Computed values

According to r2SCAN, MoRh2Co [I4/mmm, no. 139] has a density of states within about 0.2 eV of the Fermi level of 0.565 states/eV per atom, a mean Fermi velocity of 4.701 10⁵ m/s, a spin polarisation near the Fermi level of -10.55 % and a largest spin moment on one atom of 1.863 μB.
According to r2SCAN, Vac_Zn^0 (site 2 of 3) in CdZn5S3Se3 [R3, no. 146] (24-atom supercell) has a mean outward shift of the defect site's first shell of neighbours of -0.113 Å and a largest shift of a host atom of 0.173 Å.
According to HSE06, Zr3Hf2TiPd6 [Cmmm, no. 65] has a calculated band gap of 0.00 eV.
According to r2SCAN, magnesium carbonate [P321, no. 150] has a calculated widest gap near the Fermi level of 5.653 eV and a calculated gap between filled and empty levels of 5.653 eV.
At the SevenNet-l3i5 (machine-learned potential) level, Ba2NiB2O6(010) surface [C2/m, no. 12] (7.9 Å thick film) shows a surface energy of 0.75 J/m².
According to PBEsol, the (110) surface of NbW2Mo [Fm-3m] (9.0 Å film) has a surface energy of 3.20 J/m².
According to r2SCAN+rVV10, Mn substituting for Rh in Ru2RhAl3 [P4/mmm] (1 in 4) has a density of states within about 0.4 eV of the Fermi level of 0.501 states/eV per atom, a spin polarisation near the Fermi level of -7.71 %, a net spin moment of the cell of 3.848 μB and a largest spin moment on one atom of 3.629 μB.
According to r2SCAN, Hg_Al in FeCoAl2 [P4/mmm, no. 123] (+2.25% equibiaxial strain parallel to (001), Hg doping level 25%) (remark: doubtful: it relaxed to a cell whose proportions differ from the given one's by over 8%) has a density of states within about 0.4 eV of the Fermi level of 0.547 states/eV per atom, a spin polarisation near the Fermi level of -36.25 %, a net spin moment of the cell of 6.642 μB and a largest spin moment on one atom of 2.821 μB.
According to MACE-MPA-0+D3(BJ) (machine-learned potential), a neutral As-on-Al antisite (site 2 of 2) in In2Al3P2As3 [C2] (30-atom cell, from the pure elements) has a formation energy of 2.04 eV.
According to PBEsol, KNaTc2Cl12 [R-3m, no. 166] has a volume of 24.4 Å³ per atom.
At the PBEsol level, Ga2AlN2P [P3m1, no. 156] shows a density of states within about 0.4 eV of the Fermi level of 0.100 states/eV per atom.
According to SevenNet-l3i5 (machine-learned potential), NbCo3 [R-3m] has a lowest optical phonon at the zone centre (negative if imaginary) of 77.88 cm⁻¹.